Relaxed structures from a DFT study of C on Si's site at the Si core of the Frank partial of vacancy type in SiC (P63mc)

They can include metastable forms and reference structures, such as a clean host or a free molecule. Learned potentials proposed many of the starting structures, and made any amorphous part.

The defect in the dipole's cell (C361Si359), relaxed in r2SCAN:
720
Lattice="15.9459 -19.0004 0.0069 16.0182 19.0004 0.1043 0 0 12.3107" pbc="T T T"
Si 15.964 -10.932 0.044
Si 21.247 -10.878 0.046
C 21.21 -8.994 0.068
Si 14.219 -8.358 0.062
Si 19.417 -8.426 0.061
Si 24.788 -8.044 0.065
C 14.195 -6.487 0.055
C 19.477 -6.546 0.067
Si 15.992 -5.985 0.084
Si 21.23 -5.868 0.075
C 16.041 -4.098 0.121
C 21.25 -4.003 0.095
C 10.711 -3.707 0.068
Si 17.795 -3.454 0.114
Si 12.551 -3.337 0.105
C 8.989 2.864 0.12
Si 21.25 3.989 0.148
C 10.687 5.602 0.117
Si 7.11 5.749 0.067
C 16.011 5.927 0.124
C 21.277 5.851 0.107
Si 12.456 6.372 0.12
Si 17.77 6.57 0.116
C 7.112 7.657 0.066
C 12.464 8.251 0.097
C 17.768 8.463 0.091
Si 10.654 8.679 0.087
Si 15.99 9.077 0.091
C 10.655 10.56 0.066
C 16.037 -9.006 0.199
C 17.875 -1.577 0.153
C 12.693 -1.513 0.188
Si 10.983 -0.871 0.237
Si 16.136 -0.944 0.165
Si 21.357 -0.919 0.153
C 16.128 0.923 0.196
Si 14.393 1.545 0.209
Si 19.541 1.547 0.225
C 14.296 3.406 0.164
C 19.494 3.419 0.158
Si 10.735 3.743 0.155
Si 16.033 4.053 0.154
C 11.045 0.917 0.295
C 21.277 0.912 0.308
Si 9.225 1.023 0.398
Si 6.354 0.234 1.222
C 4.491 -0.355 1.344
C 25.257 0.46 1.345
C 7.999 -3.315 1.405
C 2.626 -2.9 1.442
Si 4.456 -2.304 1.416
Si 0.787 0.326 1.423
C 16.78 -16.75 1.467
C 18.612 -14.198 1.519
C 13.233 -14.033 1.499
Si 15.032 -13.483 1.511
Si 20.39 -13.502 1.547
C 15.042 -11.568 1.542
C 9.732 -11.096 1.517
Si 13.287 -10.82 1.535
C 7.949 -8.385 1.5
Si 11.519 -8.145 1.538
C 6.166 -5.672 1.476
Si 7.972 -5.222 1.461
Si 24.227 -1.105 1.539
C 30.89 -0.304 1.535
Si 27.185 0.533 1.478
C 6.347 2.289 1.479
Si 2.661 2.881 1.468
C 20.369 -11.557 1.574
Si 18.563 -10.959 1.561
C 18.399 -9.023 1.581
C 13.266 -8.93 1.554
C 23.909 -8.748 1.601
C 16.834 -8.459 1.582
Si 22.099 -8.306 1.596
C 16.842 -6.767 1.601
C 22.111 -6.438 1.611
C 11.522 -6.264 1.556
Si 18.592 -5.989 1.613
Si 13.34 -5.828 1.591
Si 23.86 -5.713 1.601
C 18.633 -4.099 1.643
C 13.399 -3.982 1.639
C 23.841 -3.893 1.598
Si 20.387 -3.422 1.642
Si 9.819 -3.01 1.61
Si 25.495 -2.979 1.592
C 29.107 -2.933 1.565
C 27.365 2.524 1.561
Si 29.187 3.031 1.574
Si 8.037 3.309 1.632
Si 23.878 3.801 1.577
C 8.024 5.22 1.618
C 23.933 5.648 1.588
Si 25.755 6.006 1.6
Si 9.773 6.095 1.647
Si 20.415 6.509 1.643
C 9.789 7.98 1.629
Si 7.972 8.374 1.606
C 15.121 8.421 1.635
C 20.418 8.392 1.621
Si 23.996 8.726 1.608
Si 13.326 8.939 1.631
Si 18.655 9.077 1.625
C 13.315 10.839 1.608
C 18.642 10.977 1.606
Si 11.505 11.296 1.602
Si 22.205 11.417 1.601
Si 16.857 11.633 1.603
C 11.493 13.212 1.589
C 16.84 13.556 1.582
Si 13.214 14.087 1.58
Si 18.638 14.175 1.575
Si 14.969 16.756 1.553
Si 15.187 -3.434 1.651
C 15.281 -1.566 1.7
C 20.487 -1.556 1.684
Si 13.554 -0.921 1.725
Si 18.731 -0.945 1.695
Si 16.961 1.557 1.733
C 11.681 3.318 1.706
C 16.897 3.434 1.697
C 22.094 3.359 1.691
Si 13.412 3.987 1.698
Si 18.643 4.053 1.692
C 13.371 5.838 1.664
C 18.641 5.93 1.659
Si 15.125 6.534 1.659
C 9.951 -1.18 1.805
C 13.572 0.921 1.758
C 18.698 0.921 1.753
Si 11.832 1.504 1.809
Si 22.169 1.513 1.884
C 8.766 -0.068 2.046
C 7.282 -0.556 2.61
Si 24.479 1.276 2.832
C 16.039 -9.005 2.938
Si 7.181 -2.508 2.899
Si 3.564 0.308 2.916
C 14.04 -16.687 3.003
Si 15.872 -16.094 3.012
C 15.913 -14.168 3.044
Si 12.383 -13.291 3.042
Si 8.852 -7.847 3.04
C 8.835 -5.948 3.018
Si 5.314 -4.946 3.007
C 5.346 -3.001 2.966
C 1.716 -0.322 2.952
C 28.058 -0.267 3.039
C 3.584 2.24 2.998
Si 5.4 2.914 3.024
Si 17.71 -13.552 3.06
C 17.715 -11.636 3.093
C 12.385 -11.379 3.069
Si 15.964 -10.932 3.052
Si 21.248 -10.879 3.119
Si 10.639 -10.566 3.059
C 21.212 -8.994 3.114
C 10.606 -8.676 3.069
Si 14.218 -8.357 3.061
Si 19.419 -8.426 3.116
Si 24.788 -8.044 3.139
C 14.195 -6.486 3.123
C 24.795 -6.172 3.138
Si 15.991 -5.983 3.131
Si 10.664 -5.57 3.094
Si 26.517 -5.271 3.134
C 10.711 -3.707 3.145
Si 22.988 -3.319 3.135
C 26.491 -3.34 3.128
Si 28.156 -2.333 3.099
C 23.154 -1.422 3.11
Si 29.959 0.359 3.071
C 24.699 3.095 3.094
Si 26.544 3.329 3.11
C 5.375 4.881 3.075
C 26.602 5.251 3.135
Si 7.11 5.75 3.143
Si 23.075 6.331 3.139
C 7.113 7.657 3.14
C 23.078 8.206 3.145
C 10.655 10.56 3.142
C 21.306 10.848 3.143
C 15.972 10.981 3.147
Si 14.171 11.551 3.142
Si 19.539 11.588 3.141
C 14.145 13.493 3.122
C 19.529 13.508 3.119
Si 15.927 14.188 3.117
C 15.901 16.118 3.095
Si 17.726 16.752 3.083
C 19.477 -6.546 3.155
Si 21.23 -5.869 3.153
C 16.041 -4.096 3.17
C 21.25 -4.003 3.173
Si 17.795 -3.453 3.186
Si 12.551 -3.337 3.182
C 17.875 -1.577 3.228
Si 16.136 -0.944 3.238
Si 21.357 -0.919 3.228
C 8.989 2.864 3.197
C 14.296 3.406 3.242
C 19.494 3.419 3.235
Si 10.734 3.743 3.232
Si 21.25 3.989 3.225
Si 16.033 4.053 3.232
C 10.687 5.602 3.194
C 16.011 5.927 3.202
C 21.277 5.851 3.184
Si 12.456 6.372 3.197
Si 17.77 6.57 3.194
C 12.464 8.251 3.175
C 17.768 8.463 3.169
Si 10.654 8.679 3.164
Si 21.322 8.958 3.156
Si 15.99 9.077 3.169
C 12.693 -1.513 3.266
Si 10.983 -0.871 3.314
C 16.128 0.923 3.272
Si 14.393 1.545 3.287
Si 19.541 1.548 3.302
C 11.045 0.917 3.373
C 21.277 0.913 3.383
Si 9.225 1.023 3.476
Si 6.354 0.234 4.299
C 4.491 -0.355 4.421
C 25.258 0.461 4.423
C 16.78 -16.749 4.545
Si 7.973 -5.222 4.539
C 8 -3.315 4.483
C 2.626 -2.9 4.521
Si 4.456 -2.304 4.494
Si 0.787 0.327 4.501
Si 2.662 2.881 4.545
C 18.615 -14.197 4.596
C 13.239 -14.025 4.575
Si 15.038 -13.469 4.579
Si 20.402 -13.515 4.625
C 15.057 -11.534 4.598
C 9.733 -11.095 4.595
Si 18.605 -10.995 4.639
Si 13.296 -10.812 4.605
C 13.305 -8.925 4.61
C 7.95 -8.385 4.579
Si 16.847 -8.448 4.609
Si 11.534 -8.144 4.605
C 11.524 -6.264 4.632
C 6.167 -5.672 4.553
C 29.107 -2.933 4.643
Si 24.228 -1.104 4.616
C 30.89 -0.303 4.613
Si 27.186 0.535 4.555
C 6.346 2.29 4.555
C 27.367 2.527 4.639
Si 14.969 16.756 4.631
C 20.396 -11.587 4.652
C 18.599 -9.099 4.662
C 23.908 -8.75 4.673
Si 22.097 -8.307 4.667
C 16.85 -6.568 4.684
C 22.112 -6.439 4.687
Si 18.61 -5.935 4.694
Si 13.344 -5.833 4.666
Si 23.861 -5.714 4.678
C 18.648 -4.065 4.722
C 13.402 -3.986 4.714
C 23.841 -3.893 4.675
Si 15.19 -3.436 4.72
Si 20.396 -3.406 4.721
Si 9.819 -3.011 4.688
Si 25.495 -2.979 4.669
Si 29.19 3.035 4.651
Si 8.037 3.308 4.709
Si 23.879 3.802 4.654
C 8.024 5.218 4.694
C 23.934 5.649 4.666
C 13.371 5.838 4.741
C 18.641 5.93 4.736
Si 25.755 6.007 4.678
Si 9.773 6.095 4.724
Si 15.125 6.534 4.736
Si 20.415 6.509 4.721
C 9.789 7.979 4.705
Si 7.973 8.372 4.681
C 15.121 8.421 4.712
C 20.418 8.392 4.699
Si 23.997 8.726 4.686
Si 13.326 8.939 4.709
Si 18.655 9.077 4.703
C 13.315 10.839 4.685
C 18.642 10.976 4.684
Si 11.505 11.296 4.679
Si 22.206 11.417 4.68
Si 16.857 11.633 4.681
C 11.492 13.212 4.666
C 16.84 13.556 4.66
Si 13.214 14.087 4.658
Si 18.638 14.175 4.653
C 15.282 -1.567 4.772
C 20.492 -1.546 4.762
Si 13.555 -0.922 4.801
Si 18.732 -0.943 4.771
C 13.572 0.921 4.835
C 18.698 0.923 4.83
Si 16.961 1.557 4.81
C 11.681 3.318 4.784
C 16.897 3.435 4.774
C 22.094 3.359 4.768
Si 13.411 3.987 4.775
Si 18.642 4.053 4.769
C 9.952 -1.18 4.883
Si 11.832 1.503 4.886
Si 22.169 1.513 4.961
C 8.766 -0.068 5.123
C 7.282 -0.556 5.687
Si 24.48 1.277 5.909
C 5.346 -3.001 6.044
Si 7.181 -2.508 5.977
C 1.716 -0.321 6.03
Si 3.564 0.308 5.994
C 14.04 -16.685 6.081
Si 15.871 -16.089 6.088
C 15.912 -14.16 6.12
Si 17.712 -13.551 6.139
Si 12.386 -13.288 6.119
C 12.393 -11.375 6.143
Si 10.645 -10.565 6.135
C 10.62 -8.675 6.143
Si 8.858 -7.847 6.115
C 8.837 -5.948 6.095
Si 5.314 -4.946 6.084
C 28.058 -0.267 6.116
Si 29.959 0.36 6.149
C 3.584 2.24 6.076
Si 5.402 2.91 6.104
C 17.718 -11.634 6.17
Si 15.948 -10.959 6.158
Si 21.26 -10.886 6.199
C 15.944 -9.068 6.16
C 21.247 -8.998 6.207
Si 14.191 -8.363 6.171
Si 19.47 -8.435 6.204
Si 24.788 -8.044 6.216
C 14.2 -6.487 6.204
C 19.48 -6.547 6.228
C 24.795 -6.173 6.215
Si 15.985 -5.933 6.223
Si 21.234 -5.867 6.231
Si 10.666 -5.571 6.172
Si 26.518 -5.271 6.212
C 10.713 -3.707 6.222
Si 22.991 -3.318 6.214
C 26.491 -3.339 6.205
Si 28.156 -2.333 6.177
C 23.156 -1.421 6.188
C 24.7 3.096 6.172
Si 26.545 3.33 6.188
C 5.38 4.873 6.157
C 26.605 5.253 6.212
Si 7.114 5.745 6.222
Si 23.076 6.332 6.217
C 7.122 7.652 6.22
C 23.079 8.207 6.223
C 17.767 8.463 6.246
Si 10.654 8.678 6.242
Si 21.323 8.957 6.234
Si 15.99 9.077 6.246
C 10.655 10.56 6.219
C 21.307 10.848 6.221
C 15.972 10.981 6.224
Si 14.171 11.551 6.22
Si 19.54 11.587 6.219
C 14.145 13.493 6.2
C 19.529 13.508 6.196
Si 15.927 14.188 6.195
C 15.901 16.119 6.173
Si 17.726 16.753 6.161
C 16.034 -4.064 6.261
C 21.253 -4.001 6.251
Si 17.796 -3.44 6.266
Si 12.554 -3.338 6.259
C 17.876 -1.568 6.307
C 12.695 -1.513 6.343
Si 16.135 -0.942 6.316
Si 21.36 -0.915 6.307
C 16.127 0.924 6.349
C 8.989 2.863 6.275
C 14.295 3.406 6.319
C 19.494 3.42 6.313
Si 10.734 3.743 6.31
Si 21.25 3.99 6.303
Si 16.033 4.053 6.31
C 10.686 5.602 6.271
C 16.01 5.927 6.28
C 21.277 5.851 6.262
Si 12.456 6.372 6.275
Si 17.77 6.57 6.271
C 12.464 8.251 6.252
Si 10.984 -0.872 6.392
Si 14.392 1.546 6.364
Si 19.541 1.548 6.379
C 11.046 0.917 6.45
C 21.279 0.915 6.462
Si 9.225 1.023 6.553
Si 6.355 0.233 7.378
C 4.491 -0.355 7.499
C 25.258 0.462 7.501
C 16.779 -16.745 7.623
C 6.168 -5.672 7.631
Si 7.974 -5.222 7.616
C 8.001 -3.315 7.561
C 2.626 -2.9 7.598
Si 4.456 -2.304 7.572
Si 0.786 0.329 7.578
Si 27.186 0.535 7.633
C 6.347 2.287 7.634
Si 2.662 2.881 7.623
C 18.615 -14.197 7.674
C 13.235 -14.029 7.655
Si 15.033 -13.477 7.667
Si 20.404 -13.517 7.703
C 15.048 -11.558 7.697
C 20.399 -11.588 7.729
C 9.738 -11.093 7.673
Si 18.607 -10.995 7.717
Si 13.293 -10.815 7.691
C 18.598 -9.096 7.737
C 13.28 -8.925 7.709
Si 16.835 -8.454 7.733
C 7.957 -8.385 7.656
Si 11.527 -8.145 7.693
C 11.524 -6.264 7.712
Si 13.344 -5.832 7.747
Si 25.496 -2.978 7.747
C 29.107 -2.933 7.721
Si 24.229 -1.104 7.694
C 30.89 -0.303 7.691
C 27.366 2.526 7.717
Si 29.188 3.033 7.729
Si 23.88 3.803 7.732
C 23.936 5.65 7.743
C 11.492 13.212 7.744
C 16.84 13.556 7.737
Si 13.214 14.087 7.735
Si 18.638 14.175 7.73
Si 14.969 16.757 7.708
C 23.919 -8.751 7.756
Si 22.114 -8.308 7.751
C 16.846 -6.568 7.76
C 22.115 -6.439 7.766
Si 18.61 -5.937 7.77
Si 23.863 -5.713 7.756
C 18.648 -4.065 7.799
C 13.402 -3.984 7.794
C 23.843 -3.892 7.753
Si 15.185 -3.422 7.806
Si 20.397 -3.406 7.798
Si 9.821 -3.011 7.765
C 20.492 -1.545 7.84
Si 8.037 3.306 7.788
C 22.095 3.36 7.846
Si 18.642 4.053 7.847
C 8.026 5.216 7.774
C 13.371 5.838 7.819
C 18.641 5.93 7.814
Si 25.758 6.008 7.756
Si 9.774 6.094 7.802
Si 15.124 6.534 7.814
Si 20.415 6.508 7.799
C 9.793 7.978 7.784
Si 7.977 8.371 7.761
C 15.121 8.421 7.79
C 20.418 8.391 7.777
Si 24 8.726 7.763
Si 13.325 8.939 7.787
Si 18.655 9.077 7.781
C 13.314 10.839 7.763
C 18.641 10.976 7.761
Si 11.503 11.295 7.757
Si 22.208 11.417 7.757
Si 16.857 11.633 7.759
C 15.281 -1.558 7.855
Si 13.554 -0.918 7.881
Si 18.733 -0.939 7.85
C 13.571 0.924 7.913
C 18.698 0.925 7.908
Si 16.96 1.556 7.889
C 11.68 3.319 7.862
C 16.897 3.434 7.852
Si 13.411 3.987 7.853
C 9.953 -1.18 7.96
Si 11.831 1.504 7.964
Si 22.169 1.515 8.04
C 8.767 -0.068 8.201
C 7.283 -0.557 8.765
Si 24.479 1.277 8.987
C 5.346 -3.001 9.121
Si 7.182 -2.508 9.054
C 1.716 -0.321 9.107
Si 3.564 0.308 9.071
C 14.04 -16.686 9.159
Si 15.871 -16.089 9.169
C 15.912 -14.16 9.205
Si 17.712 -13.551 9.217
Si 12.386 -13.289 9.2
C 17.718 -11.634 9.249
C 12.393 -11.375 9.229
Si 15.948 -10.959 9.249
Si 10.645 -10.565 9.217
C 10.619 -8.675 9.231
Si 8.858 -7.847 9.197
C 8.837 -5.948 9.174
Si 5.314 -4.946 9.162
C 28.058 -0.267 9.194
Si 29.959 0.36 9.227
C 3.584 2.24 9.154
Si 5.402 2.91 9.182
C 24.7 3.096 9.25
C 5.38 4.873 9.235
Si 17.726 16.753 9.238
Si 21.26 -10.886 9.277
C 15.944 -9.068 9.29
C 21.247 -8.998 9.286
Si 14.19 -8.363 9.264
Si 19.47 -8.434 9.282
Si 24.788 -8.044 9.299
C 14.199 -6.487 9.285
C 19.48 -6.547 9.305
C 24.795 -6.173 9.295
Si 15.985 -5.933 9.303
Si 21.234 -5.867 9.308
Si 10.666 -5.571 9.251
Si 26.518 -5.271 9.29
C 16.034 -4.064 9.34
C 21.253 -4.001 9.328
C 10.714 -3.708 9.301
Si 17.796 -3.44 9.344
Si 12.554 -3.338 9.338
Si 22.991 -3.318 9.291
C 26.491 -3.339 9.284
Si 28.156 -2.333 9.255
C 23.156 -1.421 9.265
Si 26.545 3.33 9.266
C 26.605 5.253 9.29
Si 7.114 5.745 9.3
C 21.277 5.851 9.34
Si 23.076 6.332 9.294
Si 17.77 6.57 9.349
C 7.122 7.652 9.298
C 23.079 8.206 9.3
C 12.464 8.251 9.331
C 17.767 8.463 9.324
Si 10.654 8.678 9.321
Si 21.323 8.957 9.311
Si 15.99 9.077 9.324
C 10.655 10.56 9.3
C 21.307 10.848 9.298
C 15.972 10.981 9.302
Si 14.171 11.551 9.298
Si 19.54 11.587 9.296
C 14.145 13.493 9.277
C 19.529 13.508 9.274
Si 15.927 14.188 9.272
C 15.901 16.119 9.25
C 17.876 -1.568 9.384
C 12.696 -1.513 9.422
Si 16.135 -0.943 9.398
Si 21.36 -0.915 9.385
C 16.127 0.924 9.429
Si 14.392 1.546 9.442
C 8.989 2.863 9.354
C 14.295 3.406 9.397
C 19.494 3.42 9.391
Si 10.734 3.743 9.388
Si 21.25 3.99 9.381
Si 16.033 4.053 9.388
C 10.686 5.602 9.351
C 16.01 5.927 9.357
Si 12.456 6.372 9.353
Si 10.984 -0.872 9.47
C 11.046 0.917 9.528
C 21.278 0.915 9.539
Si 19.541 1.548 9.458
Si 9.225 1.023 9.632
Si 6.354 0.234 10.456
C 8 -3.315 10.638
Si 4.456 -2.304 10.649
C 4.491 -0.355 10.577
C 25.258 0.462 10.579
C 16.78 -16.749 10.7
C 13.238 -14.025 10.733
C 7.95 -8.385 10.733
C 6.167 -5.672 10.708
Si 7.973 -5.222 10.694
C 2.626 -2.9 10.675
Si 0.787 0.327 10.656
Si 27.186 0.535 10.711
C 6.346 2.29 10.713
Si 2.662 2.881 10.701
C 18.615 -14.197 10.753
Si 15.038 -13.47 10.755
Si 20.402 -13.515 10.78
C 20.396 -11.587 10.807
C 15.056 -11.537 10.796
C 9.733 -11.095 10.75
Si 18.605 -10.995 10.795
Si 13.296 -10.813 10.777
C 18.598 -9.098 10.812
C 13.303 -8.926 10.809
C 23.907 -8.75 10.84
Si 22.096 -8.307 10.837
Si 11.533 -8.144 10.781
C 16.849 -6.568 10.835
C 22.112 -6.439 10.845
C 11.524 -6.264 10.791
Si 18.61 -5.934 10.845
Si 13.344 -5.834 10.827
Si 23.861 -5.714 10.834
C 23.841 -3.893 10.831
Si 9.819 -3.011 10.843
Si 25.495 -2.979 10.826
C 29.107 -2.933 10.799
Si 24.228 -1.104 10.772
C 30.89 -0.303 10.768
C 27.367 2.527 10.794
Si 29.19 3.034 10.807
Si 23.879 3.802 10.81
C 23.934 5.649 10.821
Si 25.755 6.007 10.833
Si 7.972 8.372 10.841
Si 23.997 8.726 10.841
C 13.315 10.839 10.841
C 18.642 10.976 10.839
Si 11.505 11.296 10.836
Si 22.206 11.417 10.834
Si 16.857 11.633 10.836
C 11.492 13.212 10.822
C 16.84 13.556 10.815
Si 13.214 14.087 10.813
Si 18.638 14.175 10.808
Si 14.969 16.756 10.786
Si 16.846 -8.448 10.858
C 18.648 -4.065 10.875
C 13.402 -3.986 10.874
Si 15.19 -3.439 10.893
Si 20.397 -3.406 10.875
C 15.283 -1.569 10.938
C 20.492 -1.546 10.917
Si 18.733 -0.943 10.929
Si 8.037 3.308 10.866
C 11.681 3.318 10.939
C 16.897 3.434 10.93
C 22.094 3.359 10.924
Si 13.411 3.987 10.931
Si 18.642 4.053 10.925
C 8.024 5.218 10.853
C 13.371 5.838 10.897
C 18.641 5.93 10.892
Si 9.773 6.095 10.881
Si 15.125 6.534 10.892
Si 20.415 6.509 10.876
C 9.789 7.979 10.863
C 15.121 8.421 10.868
C 20.418 8.392 10.854
Si 13.326 8.939 10.865
Si 18.655 9.077 10.858
C 9.952 -1.18 11.038
Si 13.556 -0.922 10.96
C 13.572 0.921 10.991
C 18.698 0.923 10.987
Si 11.832 1.503 11.042
Si 16.961 1.557 10.967
Si 22.169 1.513 11.118
C 8.766 -0.068 11.279
C 7.282 -0.556 11.843
Si 7.181 -2.508 12.132
Si 3.564 0.308 12.149
Si 24.479 1.276 12.065
C 14.04 -16.687 12.236
Si 15.872 -16.094 12.245
Si 5.314 -4.946 12.239
C 5.346 -3.001 12.199
C 1.716 -0.322 12.185
C 3.584 2.24 12.232
C 15.913 -14.169 12.281
Si 17.71 -13.552 12.296
Si 12.382 -13.292 12.277
C 17.715 -11.636 12.326
C 12.385 -11.38 12.304
Si 10.639 -10.566 12.293
C 10.606 -8.676 12.304
Si 8.852 -7.847 12.272
C 8.835 -5.948 12.251
Si 10.664 -5.57 12.328
Si 28.156 -2.333 12.332
C 23.155 -1.422 12.343
C 28.058 -0.267 12.272
Si 29.959 0.359 12.304
Si 5.4 2.914 12.261
C 24.699 3.095 12.327
Si 26.544 3.329 12.344
C 5.375 4.881 12.316
C 15.901 16.118 12.328
Si 17.726 16.752 12.316
C 24.795 -6.172 12.372
Si 26.517 -5.271 12.368
Si 22.988 -3.319 12.37
C 26.491 -3.34 12.361
C 26.602 5.251 12.368
Si 23.075 6.331 12.372
C 23.078 8.206 12.378
Si 21.322 8.958 12.389
C 21.306 10.848 12.376
C 15.972 10.981 12.38
Si 14.171 11.551 12.375
Si 19.539 11.588 12.374
C 14.145 13.493 12.355
C 19.529 13.508 12.351
Si 15.927 14.188 12.35
